Computed values

| formula | space group | case | theory | remark | result |
|---|---|---|---|---|---|
| hexagonal TaSi<sub>2</sub> | P6<sub>2</sub>22, hexagonal | self-supporting film (orientation (0001), thickness 0.44 nm), 2 monolayers | PBEsol on rescaled r²SCAN geometries | this method missed its lab check on elements' work functions | work function 4.47 eV |
| antiparallel bilayer of SnS2 on GaS midway between AbbA BaC and AbbA CbA stacking | - | atomic planes listed from the bottom, A/B/C for anions, layers strained to share one in-plane unit cell | optB86b-vdW | not checked against measurements; sensitive to the choice of valence shells | relative stacking energy (AbbA BaC set to zero) 13.65 meV per unit cell; interlayer distance between facing atomic planes 3.170 Å |
| Zr vacancy on Si-terminated C49 ZrSi2(130) | - | bulk-terminated, minimum-surface-energy termination | PBEsol | not checked against measurements; its lowest form is Si vacancy plus Zr vacancy plus Si adatom; a lower form of the defect may exist; this ideal face wouldn't be stable in equilibrium | effective formation energy at 300 °C relative to the stoichiometric bulk crystal 0.46 eV |
| substitutional fluorine impurity (F_O) in amorphous In-Ga-Zn-O of composition In:Ga:Zn = 10:1:1 | - | site: O, original bonds: O–Ga 1.86 Å, O–Ga 1.87 Å, O–Zn 1.97 Å | HSE06 (relaxed in HSE06) | a learned potential made the glass; not checked against measurements; one site in one model | O vacancy filling energy relative to ½F<sub>2</sub> (q = 0 empty, q = +1 filled, E<sub>F</sub> at the CBM, negative if exothermic) -5.27 eV; O vacancy filling energy relative to ½F<sub>2</sub> (q = +2 empty, q = +1 filled, E<sub>F</sub> at the CBM, negative if exothermic) -3.46 eV |
| the gas-phase dissociation SiF2(NEtMe)⁻ → SiF2 + NEtMe⁻ | - | - | ωB97M-V//ωB97X-D3(BJ) | not checked against measurements | 0 K dissociation energy 3.16 eV |
| amorphous indium-gallium oxide (2:1 In:Ga) | - | O atom (bonded to 1 In and 2 Ga; 3.30 Å from the defect) at an O vacancy holding one H (charge -1; as H on metal; the missing O was bonded to 2 In and 1 Ga; nearest metals In at 1.4 Å, In at 1.9 Å, Ga at 2.2 Å, In at 3.4 Å and In at 3.4 Å) | LAK on r²SCAN geometries | such values missed their lab check; a learned potential made the glass; metals trap two of the electrons, and in HSE06 such forms are almost never as stable as charge +1 | C_Q (e²qQ/h) of ¹⁷O 4.94 MHz |
| H substituting for O in a Ti<sub>3</sub>AlC(001)/monoclinic HfO<sub>2</sub>(001)/Ti<sub>3</sub>AlC(001) stack | - | at interface 1, 1.6 Å away from the last atomic plane of the electrode, bonded to 2×Hf and 1×Ti, 7.5×10¹³ cm⁻² | r2SCAN | one site in one model; far spins add noise; not checked against measurements | E<sub>f</sub> at the electrode's E<sub>F</sub> (H<sub>2</sub> and O<sub>2</sub> molecule references) 4.65 eV |
| a-SiO<sub>2</sub> with a surface OH coverage of 4.1 per nm² | - | isopropoxodimethylaluminium adsorbed on a full inhibitor layer of bis(dimethylamino)dimethylsilane (bound by SiMe2(NMe2)2 + H* → SiC4H12N* + C2H7N; 2.1 per nm²), less one molecule per cell,, simulation cell cross-section 1.45 nm² | transition-state theory on r²SCAN+rVV10 | not checked against measurements; one patch of a glass that a learned potential made; the reference layer relaxed to a lower form; the slab has a lower form; with estimated vibrations | molecular desorption activation energy from the local Arrhenius slope at 250 °C 1.56 eV; log10 of the pre-exponential factor for molecular desorption in s⁻¹ at 250 °C 19.2; log10 of the rate constant for non-dissociative desorption in s⁻¹ at 150 °C 0.6; log10 of the rate constant for non-dissociative desorption in s⁻¹ at 250 °C 4.2; log10 of the rate constant for non-dissociative desorption in s⁻¹ at 350 °C 6.6 |
| wurtzite Al<sub>0.75</sub>Sc<sub>0.25</sub>N carrying Ca on the cation sublattice at 2.08% site occupancy and O on the anion sublattice at 2.08% site occupancy | - | zero stress, one Al<sub>35</sub>Sc<sub>12</sub>CaN<sub>47</sub>O special quasirandom structure (SQS), single-domain | r²SCAN+rVV10 | not checked against measurements | second-order elastic constant C11 320 GPa; second-order elastic constant C12 148 GPa; second-order elastic constant C13 129 GPa; second-order elastic constant C33 241 GPa; second-order elastic constant C44 102 GPa |
| Br_P substitutional impurity in free-standing 2D black phosphorus (phosphorene) | - | - | r²SCAN+rVV10+SOC | such values missed their lab check | E(0/1-) - E<sub>VBM</sub> 1.23 eV; E<sub>CBM</sub> - E(0/1-) -0.20 eV; absolute (0/-1) transition level (vacuum level = 0) -3.97 eV |
| diamond-cubic Ge | - | Va<sub>Ge</sub>, at the measured lattice, charge -3, spin 1/2, about C1 symmetry, nucleus: Ge with 4 Ge at 2.45 to 2.48 Å, 7.53 Å from the atom with the most spin | HSE06 | probably depends on the cell's size; sensitive to the k-mesh; the isotropic part lacks core polarization | isotropic hyperfine coupling A<sub>iso</sub> of the ⁷³Ge nucleus -8.35 MHz; anisotropic ⁷³Ge hyperfine coupling constant b (A∥ = a + 2b) -1.94 MHz |
| hexagonal Al<sub>5</sub>W (0001) surface | P6<sub>3</sub>22, hexagonal | outer planes as cut: Al2W/Al3/Al2W/Al3 at depths of 0.0/2.2/4.4/6.6 Å | r²SCAN+rVV10//rev-vdW-DF2 | not checked against measurements | electron work function 4.33 eV |
| CH<sub>3</sub> on Co/Si-terminated CoSi(100) | - | - | detailed balance with unit sticking on rev-vdW-DF2 | this method missed its lab check on binding energies | common logarithm of the desorption rate coefficient k<sub>des</sub> in s⁻¹ at 200 °C -6.6; common logarithm of the desorption rate coefficient k<sub>des</sub> in s⁻¹ at 300 °C -2.6; common logarithm of the desorption rate coefficient k<sub>des</sub> in s⁻¹ at 400 °C 0.2 |
| hexagonal Ga<sub>2</sub>Rh<sub>3</sub>La | P6/mmm, hexagonal | r2SCAN-optimized geometry | LAK + Boltzmann transport with a constant relaxation time | the same calculation in r2SCAN missed its lab check on Hall coefficients for a constant mean free path; may not be converged; so anisotropic that a polycrystal's value can lie far from the mean | weak-field ordinary Hall coefficient at 295 K with the magnetic field along the a axis -0.205 ×10⁻¹⁰ m³/C; low-field ordinary Hall coefficient R<sub>H</sub> at 295 K for B ∥ c 11.3 ×10⁻¹⁰ m³/C; orientationally averaged weak-field ordinary Hall coefficient at 295 K 3.65 ×10⁻¹⁰ m³/C |
| gas-phase reaction Al(iPr-amd)(C2H5)2 → Al(iPr-amd)(C2H5) + C2H5 | - | iPr-amd: N,N'-diisopropylacetamidinate | r²SCAN-D4//PBE0-D3(BJ) | not checked against measurements | reaction enthalpy at 298 K 303.3 kJ mol⁻¹ |
| hexagonal SiC | P6<sub>3</sub>mc, hexagonal | N dopant on the C sublattice at the Si core of the 30° Shockley partial on the basal plane, 4H polytype, Burgers vector 1/3⟨1-100⟩, line along ⟨11-20⟩, glide plane (0001), core structure: glide set, with its core atoms paired along the line, one defect per 12.3 Å of line | r2SCAN | this method missed its lab check in Si | E<sub>b</sub> to the dislocation (q = +1, E<sub>b</sub> > 0 attractive) 0.25 eV |
| amorphous phase of In-Ga-Zn-O with 2:1:2 cation stoichiometry | - | O atom (bonded to 1 In and 2 Ga; to 2 In and 2 Ga without the defect; 3.85 Å from the defect) at interstitial H (charge -1; as a hydroxyl; nearest metals Zn at 2.3 Å, In at 2.5 Å, Zn at 2.5 Å, In at 2.6 Å and Ga at 2.7 Å) | r2SCAN | such values missed their lab check; a learned potential made the glass; it may ionize in a larger cell; metals trap two of the electrons, and in HSE06 such forms are almost never as stable as charge +1; includes a lasting rearrangement of the glass; the sign means little, as η is near 1 | C_Q (e²qQ/h) of ¹⁷O 2.06 MHz; quadrupolar asymmetry parameter η<sub>Q</sub> 0.99 |
| Cu in place of one Si atom 2.3 Å below the Mo/Si-terminated tetragonal MoSi2(110) surface | - | - | BEEF-vdW on rescaled rev-vdW-DF2 geometries | the same calculation in rev-vdW-DF2 missed its lab check on pure metals | ΔE<sub>sub</sub> (Cu from Cu(s), Si to Si(s)) 1.74 eV |
| cubic Mo | Im-3m, cubic | N bound to a monovacancy, N coordinated by 5 Mo, vacancy formation energy included, N referenced to gas-phase N<sub>2</sub> | PBEsol on rescaled r²SCAN geometries | not checked against measurements | dissolution energy neglecting zero-point vibrations 1.32 eV; energy of solution corrected for zero-point vibrations using r2SCAN frequencies 1.34 eV |
| pristine (100) surface of TiN | - | reaction Si(nBu)(OH)3 → Si(nBu)(OH)2* + OH* (Si(nBu)(OH)3 = butyltrihydroxysilane), lateral cell area 1.16 nm², under 10 Pa of gas | transition-state theory on rev-vdW-DF2//r²SCAN+rVV10 | this method missed its lab check on sticking probabilities; with estimated vibrations | log10 of the forward rate constant from the adsorbed state (s⁻¹) at 250 °C 7.1 |
| bilayer InSe (parallel, AbbA BccB → AbbA CaaC sliding) | - | under a normal load of 2 GPa, stacking sequence read from the bottom, uppercase = anion | LDA | the same calculation in r2SCAN+rVV10 missed its lab check | FK-model width of a shear domain boundary 2.21 nm |
| NiCl(OH)(g) dissociating to NiCl(g) and OH(g) | - | - | r²SCAN-D4//ωB97X-D3(BJ) | not checked against measurements | D_0 4.10 eV |
| Cu(111) (clean surface) | - | inhibitor layer of phenylphosphonic acid (bound by PhPO3H2 → PC6H6O3* + ½ H2), simulation cell cross-section 1.48 nm² | rev-vdW-DF2//r²SCAN+rVV10 | r2SCAN+rVV10 missed its lab check on layers' densities and losses | ΔE<sub>rxn</sub> per added molecule, 4 → 4.7 nm⁻² -0.90 eV; ΔE<sub>rxn</sub> per added molecule, 4.7 → 5.4 nm⁻² 1.74 eV |
| reaction intermediate of HfF<sub>4</sub> + SiH<sub>2</sub>Cl<sub>2</sub> → HfHF<sub>3</sub> + SiHCl<sub>2</sub>F (ligand exchange, gas phase) | - | singlet spin state, old bonds retained alongside the new | ωB97X-D3(BJ) | - | entropy difference ΔS vs. free reactants (298 K, 1 bar) -154.9 J/(mol K); Hf···Si separation in the additional bonding contact between the reactants 2.90 Å; Mayer bond order (MBO) of the additional Hf–Si bond linking the reactants 0.19; Hf···Cl separation in the additional bonding contact between the reactants 2.74 Å; Mayer bond order (MBO) of the additional Hf–Cl bond linking the reactants 0.32; Hirshfeld fragment charge (first reactant) -0.08 e |
| amorphous phase of In-Ga-Zn-O with 3:1:2 cation stoichiometry | - | O atom (of a hydroxyl; neighbours Ga at 1.94 Å (which has 4 O), Zn at 2.25 Å (4 O), In at 2.27 Å (5 O); H at 0.974 Å; 0.97 Å from the defect) at interstitial H (charge -1; as a hydroxyl; nearest metals Ga at 2.5 Å, In at 2.8 Å, Zn at 2.8 Å, Zn at 3.2 Å and Ga at 3.3 Å) | r2SCAN | not checked against measurements; a learned potential made the glass; it may ionize in a larger cell; metals trap two of the electrons, and in HSE06 such forms are almost never as stable as charge +1; without the cell's charged background, about 0.2 eV higher per unit of positive charge; with the core hole its sign may differ | O 1s BE shift (initial state only) vs. mean O BE of the defect-free film 1.83 eV; initial-state O 1s core-level binding energy shift relative to the same atom in the defect-free structure 1.60 eV |
| cubic AlOs | Pm-3m, cubic | Os-rich by 0.2 at.% | RPBE + dilute-defect thermodynamics | the same calculation in r2SCAN missed its lab check on diffusion in compounds; a lower path may exist; uses lower magnetic states in which it wasn't relaxed | E<sub>a</sub> = E<sub>f</sub> + E<sub>m</sub> for diffusion mediated by Os antisite-vacancy pairs at 300 °C, effective value 3.50 eV; effective diffusion activation energy at 300 °C, divacancy mechanism, including formation and migration terms 5.49 eV; Arrhenius activation energy of diffusion by Al interstitials at 300 °C, including defect formation and migration 6.33 eV |
| gas-phase reaction MoH2Cp2 + SiCl(OSiH3)3 → MoH2CpCl + Si(OSiH3)3(cyclo[CHCHCHCHCH]) | - | second reactant: a molecular model of a chloride; surface modeled: silica | ωB97X-D3(BJ) | - | bond length r(Mo–C) (reactant 1, reacting bond) 2.22 Å; Mayer bond index for the Mo-C bond that reacts in the first reactant 2.41; Hirshfeld charge of Mo in the first reactant 0.35 e; d(Si–Cl) of the reacting bond in the second reactant 2.06 Å; BO_Mayer(Si–Cl) of the reacting bond in reactant 2 1.12; Hirshfeld charge of the reacting Si atom in the second reactant 0.57 e |
| α-In<sub>2</sub>Se<sub>3</sub>-structured Ga<sub>2</sub>S<sub>3</sub> single layer | - | uniform polarization reversal at fixed lattice | HSE06 on r²SCAN+rVV10 geometries | not checked against measurements; not at this method's own saddle | switching barrier 75.04 meV per 5-atom cell |
| amorphous InGaZnO<sub>4</sub> (a-InGaZnO<sub>4</sub>) | - | O atom (bonded to 1 In, 1 Ga and 2 Zn; 3.32 Å from the defect) at an O vacancy (charge 0; the missing O was bonded to 1 In and 3 Zn; nearest metals Zn at 1.7 Å, Zn at 1.9 Å, In at 2.0 Å, Zn at 2.5 Å and Ga at 3.5 Å) | r2SCAN | not checked against measurements; a learned potential made the glass; it may ionize in a larger cell; with the core hole its sign may differ | O 1s BE shift (initial state only) vs. mean O BE of the defect-free film 0.34 eV; initial-state O 1s core-level binding energy shift relative to the same atom in the defect-free structure -0.20 eV |
| bare NiSi(010), in the setting Pnma, whose b is the shortest axis | - | Cl atom (bonded to Ta, and to Ni of the surface; Cl-Ta 2.44 Å, Cl-surface Ni 2.31 Å) of intact adsorbed TaCl5, coverage 0.89 per nm² | r²SCAN on r²SCAN+rVV10 geometries | the thin slab distorts; the surface is metastable, as it has a lower form; at best metastable, as a reacted form is lower | ground-state Bader charge of Cl -0.57 e; final-state Bader charge of Cl, including the core-hole charge -0.02 e; increase in the adsorbate's Bader electron population with the core hole (an overestimate of the charge transfer) 0.69 |
| zinc-blende GaAs | F-43m, cubic | nearest-neighbor Va<sub>As</sub>–H<sub>i</sub> pair, charge +1, spin 1/2, about Cs symmetry, nucleus: H with 1 Ga at 1.60 Å, part of the defect, 2.79 Å from the atom with the most spin | HSE06 | this charge is never the stable one | ¹H isotropic hyperfine coupling constant 19.5 MHz; ¹H dipolar hyperfine coupling T (A∥ = a<sub>iso</sub> + 2T) 5.41 MHz; spin density integrated over the atom's Voronoi cell 0.096 electrons; PAW-sphere s spin population of the atom 0.005 electrons; p contribution to the site's PAW-sphere spin magnetisation 0.002 electrons |
| a-Si<sub>3</sub>N<sub>4</sub> slab terminated by NH<sub>2</sub> (4.3 nm⁻²) and NH (4.3 nm⁻²) | - | full inhibitor layer of benzenethiol (bound by PhSH + NH2* → C6H5S* + NH3), supercell area 1.16 nm², surface density 3.4 molecules per nm² | rev-vdW-DF2//r²SCAN+rVV10 | r2SCAN+rVV10 missed its lab check on layers' densities and losses; one patch of a glass that a learned potential made; the slab has a lower form; this layer may not form | layer-averaged reaction energy per molecule -0.24 eV; ΔE<sub>rxn</sub> for re-adsorbing the most weakly bound molecule -0.03 eV |